Calculated properties

We ran r2SCAN+rVV10 on Cu$_2$ZrSe$_3$ (C2/m) and found that its Wulff-averaged surface energy is 0.53 J/m2, its Wulff area fraction of the main facet family is 37 %, its flatness of the Wulff construction is 1.487, its crystal elongation from the Wulff construction is 1.3, its Wulff shape sphericity Ψ is 0.86 and its formation energy ΔE$_f$ for a 5 nm crystallite is -0.784 eV per atom.
We ran DFT (r2SCAN) on Fe$_2$CoAl (P4/nmm) and found that its Wulff-averaged surface energy is 2.406 J/m2, its flatness of the Wulff construction is 1.02, its crystal elongation from the Wulff construction is 1, its Wulff shape sphericity Ψ is 0.97 and its formation energy ΔE$_f$ for a 5 nm crystallite is -0.039 eV per atom.
We ran DFT (PBEsol) on pyrochlore bismuth iridate and found that its Wulff-averaged surface energy is 1.123 J/m2, its flatness of the Wulff construction is 1, its crystal elongation from the Wulff construction is 1, its Wulff shape sphericity Ψ is 0.95 and its formation energy ΔE$_f$ for a 5 nm crystallite is -0.975 eV per atom.
We ran DFT (PBEsol) on Ca$_3$Ni$_2$Ge$_3$ (Cmcm) and found that its Wulff-averaged surface energy is 0.88 J/m2, its Wulff area fraction of the main facet family is 32 %, its flatness of the Wulff construction is 1.25, its crystal elongation from the Wulff construction is 1.25, its Wulff shape sphericity Ψ is 0.90 and its formation energy ΔE$_f$ for a 5 nm crystallite is -0.461 eV per atom.
When SrNi$_2$Ga$_2$ (I4/mmm) is calculated with DFT (r2SCAN), the Wulff-averaged surface energy is 1.00 J/m2, the Wulff area fraction of the main facet family is 38 %, the flatness of the Wulff construction is 1.146, the crystal elongation from the Wulff construction is 1, the Wulff shape sphericity Ψ is 0.95 and the formation energy ΔE$_f$ for a 5 nm crystallite is -0.252 eV per atom.
We ran r2SCAN+rVV10 on LaGaSn (Cmcm) (remark: with most of the surface rearranged) and found that its Wulff-averaged surface energy is 0.53 J/m2, its Wulff area fraction of the main facet family is 53 %, its flatness of the Wulff construction is 1.169, its crystal elongation from the Wulff construction is 1.33, its Wulff shape sphericity Ψ is 0.89 and its formation energy ΔE$_f$ for a 5 nm crystallite is -0.419 eV per atom.
When La2Pt6Al (R-3m) is calculated with DFT (r2SCAN), the Wulff-averaged surface energy is 1.417 J/m2, the Wulff area fraction of the main facet family is 27 %, the flatness of the Wulff construction is 1, the crystal elongation from the Wulff construction is 1.04, the Wulff shape sphericity Ψ is 0.97 and the formation energy ΔE$_f$ for a 5 nm crystallite is -0.848 eV per atom.
We ran DFT (r2SCAN) on EuCu (Pnma) and found that its Wulff-averaged surface energy is 0.776 J/m2, its Wulff area fraction of the main facet family is 19 %, its flatness of the Wulff construction is 1.01, its crystal elongation from the Wulff construction is 1.07, its Wulff shape sphericity Ψ is 0.96 and its formation energy ΔE$_f$ for a 5 nm crystallite is 0.034 eV per atom.
When Ti$_4$SiC$_2$ (P6$_3$/mmc) is calculated with DFT (r2SCAN), the Wulff-averaged surface energy is 2.179 J/m2, the Wulff area fraction of the main facet family is 49 %, the flatness of the Wulff construction is 1, the crystal elongation from the Wulff construction is 1.02, the Wulff shape sphericity Ψ is 0.91 and the formation energy ΔE$_f$ for a 5 nm crystallite is -0.562 eV per atom.
We ran DFT (r2SCAN) on Sc$_2$Mg$_2$Hf (P6$_3$/mmc) and found that its Wulff-averaged surface energy is 1.10 J/m2, its Wulff area fraction of the main facet family is 30 %, its flatness of the Wulff construction is 1.27, its crystal elongation from the Wulff construction is 1, its Wulff shape sphericity Ψ is 0.93 and its formation energy ΔE$_f$ for a 5 nm crystallite is 0.217 eV per atom.
When ScTi$_2$N$_2$ (R-3m) is calculated with DFT (r2SCAN), the Wulff-averaged surface energy is 1.67 J/m2, the Wulff area fraction of the main facet family is 90 %, the flatness of the Wulff construction is 1, the crystal elongation from the Wulff construction is 1.11, the Wulff shape sphericity Ψ is 0.82 and the formation energy ΔE$_f$ for a 5 nm crystallite is -1.517 eV per atom.
We ran DFT (r2SCAN) on stannite copper cadmium tin selenide (face: (0 0 1)) and found that its Wulff-averaged surface energy is 0.39 J/m2, its Wulff area fraction of the main facet family is 30 %, its flatness of the Wulff construction is 1.6, its crystal elongation from the Wulff construction is 1, its Wulff shape sphericity Ψ is 0.91 and its formation energy ΔE$_f$ for a 5 nm crystallite is -0.373 eV per atom.